Calculated properties

O_i point defect near the interface of a-ZrO2 on a-Al2O3 (5.1 Å deep in the amorphous Al2O3 measured from interface #2, number of bonds: 2 to O for charge +2 e, 3 to Al for charge -2 e) was studied in r²SCAN (remark: one site in one model; the defect moves or rebonds away from this site; not converged with the cell's size; the same calculation in HSE06 missed its lab check), where its effective correlation energy U for defect charge q = -1 equals -0.30 eV.

Within binary-encounter-Bethe (BEB) theory on Hartree-Fock orbitals with an ωB97M-V threshold, gaseous Cr(CO)5(SMe2) (name: pentacarbonyl(dimethyl sulfide)chromium) (remark: not checked against measurements; its ionization threshold is unsure) is found to have a σ_max (total electron-impact ionization) of 25.3 Å² and an electron impact energy at maximum σ_ion of 90 eV.

Within r²SCAN+rVV10, cubic rocksalt (B1) ZnO with sodium and scandium substituting 25% and 25% of the cations, respectively (0 GPa, Zn24Na12Sc12O48 quasirandom supercell, single configuration) is found to have a mean atomic charge of Zn from Bader analysis of 1.30 e, a mean atomic charge of Sc from Bader analysis of 2.06 e, a mean atomic charge of Na from Bader analysis of 0.85 e and a mean atomic charge of O from Bader analysis of -1.38 e.

Within LAK on r²SCAN geometries, a Ga atom (bonded to 4 O; 3.39 Å from the defect) at interstitial H (charge -1; as H on metal; nearest metals Zn at 1.9 Å, Ga at 2.0 Å, In at 2.1 Å, In at 3.1 Å and In at 3.1 Å) in a-In–Ga–Zn–O with cation ratio In:Ga:Zn = 10:1:1 (remark: such values missed their lab check; a learned potential made the glass; usually not the lowest form at this charge) is found to have a ⁷¹Ga quadrupole coupling constant (C_Q) of -19.1 MHz.

An O atom (bonded to 1 Ga and 3 Zn at 1.91 to 2.05 Å) in amorphous Ga-Zn oxide (Ga:Zn = 1:2) (defect-free, quenched sample 7) was studied in HSE06 on r²SCAN geometries (remark: such values missed their lab check; a learned potential made the glass), where its ¹⁷O QCC (C_Q) equals -1.25 MHz.

A C atom (in CH3Al; bonded to 3 H and Al) of the adsorbed product of the step AlMe2* → AlMe* + Me* (earlier: AlMe3 monomer dissociates at its bond to Me) on bare Rh(111) surface (surface coverage 1.01 nm⁻²) was studied in RPBE ΔSCF on r²SCAN+rVV10 geometries (remark: its lab check passed, but had no case like this; the product may have lower forms), where its C 1s core-level binding energy relative to E_F (calibrated against one experimental peak) equals 283.60 eV.

Within RPBE//rev-vdW-DF2, HCHO(ads) → CH2(ads) + O(ads) on Ru(0001) with 1.3 nm⁻² of preadsorbed hexafluoroacetylacetonate (1.59 nm² cell, hfac: hexafluoroacetylacetonate) (remark: any barrier to entering the layer is left out) is found to have an E_TS − E(gas-phase reactant) of 0.36 eV.

A C atom (bonded to H and 2 C; one of 2 alike) of intact adsorbed thiophene on bare Ge(100) slab with p(2×2) dimer buckling (surface coverage 0.78 nm⁻²) was studied in r²SCAN+rVV10, where its C–H bond length equals 1.08 Å, its smallest bond length d(C–C) equals 1.34 Å, its largest bond length d(C–C) equals 1.49 Å and its vertical offset Δz from the highest non-H atom of the pre-adsorption surface equals 2.0 Å.

Within r²SCAN ΔSCF on r²SCAN+rVV10 geometries, a surface Hf atom (bonded to 6 O, and to C of the adsorbate; 0.9 Å below the adsorbate-free surface's top heavy atom; one of 2 alike) beside the adsorbed product of the step CCTBA → CO* + C11H10Co2O5* (CCTBA dissociates at its Co-C bond) on bare monoclinic HfO2(-111) (coverage 0.76 per nm²) (remark: its lab check passed, but had no case like this; its calibration, in a metal, may not carry over; the product may have lower forms; less sure, as electrons probably drifted into a level that the hole pulls down; less sure for a transition metal in a compound) is found to have a Hf 4f7/2 core-level binding energy (CLBE, from the surface's pre-adsorption vacuum level, aligned to one measured peak) of 21.42 eV.

Within r²SCAN+rVV10 on rev-vdW-DF2 geometries, an ordered monolayer of the phosphonic acid C8H19O3P (R-PO(OH)2 → RPO3H* + ½ H2, R = octyl) on clean copper (110) surface (molecules packed at 3.72 per nm², 1 to a cell) (remark: this kind of calculation missed its lab check; such changes were mostly too negative; a thicker slab binds a little more weakly) is found to have a work function change upon coating of -0.64 eV.

Within r²SCAN+rVV10 on rev-vdW-DF2 geometries, an ordered monolayer of the phosphonic acid C18H39O3P (R-PO(OH)2 → RPO3H* + H*, R = octadecyl, H* on a surface anion) on bare hexagonal La2O3(0001) (molecules packed at 2.99 per nm², 2 to a cell) (remark: this kind of calculation missed its lab check; such changes were mostly too negative; protons moved, so the layer isn't quite the equation's product; includes a rearrangement of the surface) is found to have a WF shift vs. uncoated substrate (flat-band vacuum-level step) of -0.44 eV.

As on N's site next to Fe on Ga's site in wurtzite GaN (P63mc) (charge +2, spin 5/2, about Cs symmetry, nucleus: N with 1 Fe at 1.91 Å and 3 Ga at 1.95 to 1.99 Å, 1.91 Å from the atom with the most spin, mean of 2 alike) was studied in r²SCAN on HSE06 geometries (remark: a state with opposed spins is lower; not HSE06's ground state; not a gapped ground state in this method), where its ¹⁴N nuclear quadrupole coupling constant equals 0.56 MHz and its Voronoi spin population of the atom equals 0.188 electrons.